Simulation summary

compound & symmetry & system & method & result \\
\hline
Cs-K-Cu-Bi compound Cs2K3CuBi2 & #160 & - & r2SCAN meta-GGA & average electron effective mass 0.17 m₀ \\
Nb2Co & I4/mcm & (101) surface, 3.8 Å film & r²SCAN+rVV10 & density of states within about 0.2 eV of the Fermi energy 1.190 states/eV per atom \\